Computed values

3C-SiC (space group F-43m) doped with 3.0×10²¹ cm⁻³ Ti occupying 6.25% of the Si sites, periodic neutral impurities, r2SCAN lattice of the undoped host
functional: r2SCAN
remark: not checked against measurements
⟨Δa/a⟩ expected on full cell relaxation: 0.551 %
linear lattice strain per unit dopant concentration: 1.82 Å³
calculated ΔE_g from dopant-induced strain only: 0.011 eV

2H-MoTe2 (P63/mmc) with a substitutional Re_Mo density of 2.6×10²⁰ cm⁻³ (2% of the Mo sublattice), bulk layered crystal, periodic array of neutral dopants, at the undoped r2SCAN+rVV10 lattice, site symmetry mm2
functional: r2SCAN+rVV10
remark: not checked against measurements; another form is close in energy, and other methods may prefer it
⟨Δa/a⟩ expected on full cell relaxation: 0.005 %
Δc/c upon cell relaxation: -0.038 %
lattice strain perpendicular to the c axis upon cell relaxation: 0.027 %
linear lattice strain per unit dopant concentration: 0.20 Å³
calculated ΔE_g from dopant-induced strain only: -0.003 eV